## Ca2Ag3Al [P63/mmc]
r2SCAN results
4d-projected electron count per Ag site in the occupied bands: 9.8
EF-referenced center of mass of the occupied Ag 4d partial DOS: -5.07 eV
3p-projected electron count per Al site in the occupied bands: 3.2
EF-referenced center of mass of the occupied Al 3p partial DOS: -2.00 eV

## C17H12FNO3 [P21]
r²SCAN+rVV10 results
2p-projected electron count per N site in the occupied bands: 3.6
nitrogen 2p band centre (filled states only, valence band top at zero): -3.29 eV
2p-projected electron count per F site in the occupied bands: 5.3
fluorine 2p band centre (filled states only, valence band top at zero): -6.14 eV

## SrLa2Si6 [P6/mmm]
r2SCAN results
5d-projected electron count per La site in the occupied bands: 2.3
EF-referenced center of mass of the occupied La 5d partial DOS: -2.52 eV
4f-projected electron count per La site in the occupied bands: 0.2
EF-referenced center of mass of the occupied La 4f partial DOS: -1.27 eV
3p-projected electron count per Si site in the occupied bands: 2.9
EF-referenced center of mass of the occupied Si 3p partial DOS: -3.86 eV

## cubic langbeinite Rb2Cd2(SO4)3
r2SCAN results
2p-projected electron count per O site in the occupied bands: 5.0
oxygen 2p band centre (filled states only, valence band top at zero): -2.63 eV

## Ba5InAl5 [P-6m2]
r2SCAN results
5p-projected electron count per Ba site in the occupied bands: 6.0
EF-referenced center of mass of the occupied Ba 5p partial DOS: -14.12 eV
5s-projected electron count per In site in the occupied bands: 1.7
EF-referenced center of mass of the occupied In 5s partial DOS: -4.74 eV
5p-projected electron count per In site in the occupied bands: 3.3
EF-referenced center of mass of the occupied In 5p partial DOS: -0.62 eV

## LaNi6Sn6 [Immm]
r2SCAN results
5d-projected electron count per La site in the occupied bands: 2.7
EF-referenced center of mass of the occupied La 5d partial DOS: -3.17 eV
4f-projected electron count per La site in the occupied bands: 0.2
EF-referenced center of mass of the occupied La 4f partial DOS: -2.12 eV
3d-projected electron count per Ni site in the occupied bands: 8.9
EF-referenced center of mass of the occupied Ni 3d partial DOS: -1.76 eV

## Cs4CoCl6 [Cc]
r²SCAN+U+rVV10 results
5p-projected electron count per Cs site in the occupied bands: 6.0
cesium 5p band centre (filled states only, valence band top at zero): -6.36 eV
3d-projected electron count per Co site in the occupied bands: 7.2
cobalt 3d band centre (filled states only, valence band top at zero): -2.80 eV
3p-projected electron count per Cl site in the occupied bands: 5.7
chlorine 3p band centre (filled states only, valence band top at zero): -1.15 eV

## MnAuSb [F-43m]
r2SCAN results
3d-projected electron count per Mn site in the occupied bands: 5.4
EF-referenced center of mass of the occupied Mn 3d partial DOS: -4.18 eV
5d-projected electron count per Au site in the occupied bands: 9.6
EF-referenced center of mass of the occupied Au 5d partial DOS: -6.22 eV
5s-projected electron count per Sb site in the occupied bands: 1.8
EF-referenced center of mass of the occupied Sb 5s partial DOS: -10.41 eV

## CsRu2As2 [I4/mmm]
r2SCAN results
5p-projected electron count per Cs site in the occupied bands: 6.0
EF-referenced center of mass of the occupied Cs 5p partial DOS: -9.30 eV
4d-projected electron count per Ru site in the occupied bands: 7.4
EF-referenced center of mass of the occupied Ru 4d partial DOS: -2.13 eV
4s-projected electron count per As site in the occupied bands: 1.6
EF-referenced center of mass of the occupied As 4s partial DOS: -11.14 eV

## YAuO3 [Pbcm]
r2SCAN results
4d-projected electron count per Y site in the occupied bands: 1.1
yttrium 4d band centre (filled states only, valence band top at zero): -3.05 eV
5d-projected electron count per Au site in the occupied bands: 8.7
gold 5d band centre (filled states only, valence band top at zero): -3.90 eV
2p-projected electron count per O site in the occupied bands: 4.9
oxygen 2p band centre (filled states only, valence band top at zero): -2.60 eV

## Na5Mg2Tl4 [P2/m]
r2SCAN results
6s-projected electron count per Tl site in the occupied bands: 1.7
EF-referenced center of mass of the occupied Tl 6s partial DOS: -6.43 eV
6p-projected electron count per Tl site in the occupied bands: 2.6
EF-referenced center of mass of the occupied Tl 6p partial DOS: -1.60 eV

## FeZnGe4 [I4/mcm]
r2SCAN results
3d-projected electron count per Fe site in the occupied bands: 7.1
EF-referenced center of mass of the occupied Fe 3d partial DOS: -2.30 eV
3d-projected electron count per Zn site in the occupied bands: 9.9
EF-referenced center of mass of the occupied Zn 3d partial DOS: -8.14 eV
4s-projected electron count per Ge site in the occupied bands: 1.5
EF-referenced center of mass of the occupied Ge 4s partial DOS: -8.68 eV

## CrPdP [P-62m]
r2SCAN results
3d-projected electron count per Cr site in the occupied bands: 5.0
EF-referenced center of mass of the occupied Cr 3d partial DOS: -1.90 eV
4d-projected electron count per Pd site in the occupied bands: 9.2
EF-referenced center of mass of the occupied Pd 4d partial DOS: -4.03 eV
3p-projected electron count per P site in the occupied bands: 3.8
EF-referenced center of mass of the occupied P 3p partial DOS: -4.66 eV

## Sc10In3Bi3 [P-62m]
r2SCAN results
3d-projected electron count per Sc site in the occupied bands: 1.8
EF-referenced center of mass of the occupied Sc 3d partial DOS: -1.38 eV
5s-projected electron count per In site in the occupied bands: 1.3
EF-referenced center of mass of the occupied In 5s partial DOS: -5.76 eV
5p-projected electron count per In site in the occupied bands: 2.9
EF-referenced center of mass of the occupied In 5p partial DOS: -1.76 eV

## MgRh4Zn2Sn [P4/mmm]
r2SCAN results
4d-projected electron count per Rh site in the occupied bands: 8.7
EF-referenced center of mass of the occupied Rh 4d partial DOS: -2.18 eV
3d-projected electron count per Zn site in the occupied bands: 10
EF-referenced center of mass of the occupied Zn 3d partial DOS: -6.91 eV
5s-projected electron count per Sn site in the occupied bands: 1.3
EF-referenced center of mass of the occupied Sn 5s partial DOS: -8.47 eV

## K2HgBr2Cl2 [Pbam]
r²SCAN+rVV10 results
3p-projected electron count per Cl site in the occupied bands: 5.7
chlorine 3p band centre (filled states only, valence band top at zero): -1.73 eV

## Cd2CoBr6 [P-31m]
r²SCAN+U+rVV10 results
4d-projected electron count per Cd site in the occupied bands: 10
cadmium 4d band centre (filled states only, valence band top at zero): -7.04 eV
3d-projected electron count per Co site in the occupied bands: 7.3
cobalt 3d band centre (filled states only, valence band top at zero): -3.20 eV
4p-projected electron count per Br site in the occupied bands: 5.6
bromine 4p band centre (filled states only, valence band top at zero): -1.56 eV

## Ba4Cu3SnO9 [Pm-3n]
r²SCAN+U results
5p-projected electron count per Sn site in the occupied bands: 0.9
tin 5p band centre (filled states only, valence band top at zero): -4.46 eV
2p-projected electron count per O site in the occupied bands: 5.3
oxygen 2p band centre (filled states only, valence band top at zero): -2.13 eV

## CeNbN3 [P21/m]
r2SCAN results
2p-projected electron count per N site in the occupied bands: 3.9
nitrogen 2p band centre (filled states only, valence band top at zero): -2.36 eV

## CaAl2Si2-type BaCd2As2 [P-3m1]
r²SCAN+rVV10 results
5p-projected electron count per Ba site in the occupied bands: 6.0
barium 5p band centre (filled states only, valence band top at zero): -13.38 eV
4d-projected electron count per Cd site in the occupied bands: 10
cadmium 4d band centre (filled states only, valence band top at zero): -8.73 eV
4s-projected electron count per As site in the occupied bands: 1.8
arsenic 4s band centre (filled states only, valence band top at zero): -10.35 eV

## Ca2MnGa3 [Cmcm]
r2SCAN results
3d-projected electron count per Mn site in the occupied bands: 5.5
EF-referenced center of mass of the occupied Mn 3d partial DOS: -3.34 eV
4s-projected electron count per Ga site in the occupied bands: 1.3
EF-referenced center of mass of the occupied Ga 4s partial DOS: -6.31 eV
4p-projected electron count per Ga site in the occupied bands: 2.7
EF-referenced center of mass of the occupied Ga 4p partial DOS: -2.60 eV

## Na2TlBiBr6 [R3]
r²SCAN+rVV10 results
6s-projected electron count per Tl site in the occupied bands: 2.0
thallium 6s band centre (filled states only, valence band top at zero): -3.43 eV
6p-projected electron count per Tl site in the occupied bands: 0.8
6s-projected electron count per Bi site in the occupied bands: 2.0
bismuth 6s band centre (filled states only, valence band top at zero): -9.68 eV
6p-projected electron count per Bi site in the occupied bands: 2.0

## Ga2AlN3 [Imm2]
r2SCAN results
4s-projected electron count per Ga site in the occupied bands: 0.7
gallium 4s band centre (filled states only, valence band top at zero): -7.05 eV
4p-projected electron count per Ga site in the occupied bands: 1.0
gallium 4p band centre (filled states only, valence band top at zero): -3.07 eV
3p-projected electron count per Al site in the occupied bands: 0.8
aluminum 3p band centre (filled states only, valence band top at zero): -3.21 eV

## Y3Mg2In4 [C2/m]
r2SCAN results
4d-projected electron count per Y site in the occupied bands: 2.2
EF-referenced center of mass of the occupied Y 4d partial DOS: -1.65 eV
5s-projected electron count per In site in the occupied bands: 1.2
EF-referenced center of mass of the occupied In 5s partial DOS: -5.95 eV
5p-projected electron count per In site in the occupied bands: 2.6
EF-referenced center of mass of the occupied In 5p partial DOS: -2.27 eV